Ti6PtAl [Pm-3, no. 200] by HSE12s => mean atomic volume 16.2 Å^3/atom
Cd3Zn2STe4 [Cm, no. 8], -2.4% equibiaxial strain in (010) by Stillinger-Weber (force field) (remark: without LO-TO splitting) => highest Γ-point phonon frequency 410 1/cm